Computed values

compound; symmetry; case; theory; remark; result
SrLi₂GeSe₄; No. 121; 1.5 GPa; r2SCAN meta-GGA; -; average electron effective mass 0.38 m0
ZnPt₄O₈; No. 166; -; r2SCAN meta-GGA; -; "crystal density 9.532 g/cm^3; mean nearest-neighbour (NN) spacing 2.065 angstrom; a 6.299 angstrom; unit-cell parameter c 14.81 angstrom; mean Pt-site bond distance (CN = 6) 2.097 angstrom"
BaFeSO6; P312; -; DFT (PBEsol); -; cell volume per atom 12.4 Å³ per atom
KMgCl₃; No. 148; -; r2SCAN meta-GGA; -; computed minimum direct band gap 6.164 eV
NiMo₃W₂; No. 47; -; r2SCAN+rVV10; -; average DOS within approximately ±0.2 eV of the Fermi level 0.987 states/eV per atom
TaRh3; P63/mmc; on the lattice of TaCo3; DFT (PBEsol); -; "c33 1247 GPa; c44 262.2 GPa; ν_VRH 0.314; longitudinal sound velocity v_l (polycrystalline) 7.918 km s⁻¹; transverse sound velocity v_t of the polycrystalline aggregate 4.122 km s⁻¹; θ_D from elastic constants 607.5 K"
ZnIr₂Co; No. 99; -; DFT-LDA; doubtful; "c44 156.2 GPa; ν_VRH 0.286; longitudinal sound velocity v_l (polycrystalline) 5.174 km s⁻¹; transverse sound velocity v_t of the polycrystalline aggregate 2.834 km s⁻¹; θ_D from elastic constants 404.7 K"
TaLi₃O₄; No. 217; -; HSE06 hybrid DFT; -; "crystal density 5.937 g/cm^3; mean nearest-neighbour (NN) spacing 1.966 angstrom; a 8.409 angstrom; mean Ta-site bond distance (CN = 3) 1.878 angstrom"
AlTlMgTe₄; No. 82; lattice fixed to that of MgInAlTe₄; PET-OMAD-S (machine-learned potential); -; "c44 19.23 GPa; ν_VRH 0.283; longitudinal sound velocity v_l (polycrystalline) 2.890 km s⁻¹; transverse sound velocity v_t of the polycrystalline aggregate 1.590 km s⁻¹; θ_D from elastic constants 165.0 K"
CrPSe₃; No. 12; -; rev-vdW-DF2; -; ΔE_f -0.23 eV per atom
AuPt₄CrP; No. 123; lattice fixed to that of CrPt₄CoP; PET-OMat-S (machine-learned potential); -; "c44 68.21 GPa; ν_VRH 0.387; longitudinal sound velocity v_l (polycrystalline) 5.027 km s⁻¹; transverse sound velocity v_t of the polycrystalline aggregate 2.162 km s⁻¹; θ_D from elastic constants 297.3 K"
ordered W₀.₅Mo₀.₅O₃; -; nanosheet, biaxial strain ε_∥ = -1%; PBE0@PBE; doubtful; ionisation energy 10.26 eV
IAtCl₂; No. 2; -; rVV10; doubtful: the gap is so narrow that the bands may be inverted; average electron effective mass 0.74 m0
MnNaO₂; No. 2; -; PBE0; -; net magnetic moment μ 0.00 μ_B/atom
ZnAuBa; No. 63; -; r2SCAN meta-GGA; -; "crystal density 7.921 g/cm^3; mean nearest-neighbour (NN) spacing 2.933 angstrom; a 4.638 angstrom; lattice parameter b 7.958 angstrom; unit-cell parameter c 9.081 angstrom; mean Ba-site bond distance (CN = 16) 3.769 angstrom"
C₁₄H₁₆Ag₂N₆O₈; No. 2; -; GW (G0W0 from r2SCAN); -; computed minimum direct band gap 5.284 eV